First-principles data

According to transition-state theory on HSE06-D3(BJ)//r²SCAN+rVV10, the reaction O-H* + RuCpEt(CO)2 → O-RuEt(CO)2* + CpH (RuCpEt(CO)2 = dicarbonyl(cyclopentadienyl)(ethyl)ruthenium) at a full inhibitor layer of bis(dimethylamino)dimethylsilane (bound by SiMe2(NMe2)2 + H* → SiC4H12N* + C2H7N; 0.7 per nm²) on SiOCH model surface of methylated a-SiO2 (2.8 Si-CH3/nm², 1.4 OH/nm²) (surface cell area 1.45 nm², p = 10 Pa) (remark: not checked against measurements; one patch of a glass that a learned potential made; the slab may have a lower form; with estimated vibrations) has a lg(r_net / s⁻¹) per site, competing pathways excluded, T = 150 °C of -16.6, a lg(r_net / s⁻¹) per site, competing pathways excluded, T = 250 °C of -12.9 and a lg(r_net / s⁻¹) per site, competing pathways excluded, T = 350 °C of -10.8.